First-principles data

When cubic K2Sn2O3 is calculated with DFT (r2SCAN), the energy to give off O2 is 6.43 eV per molecule and the mass that the first step gives off as O2 is 13.2 %.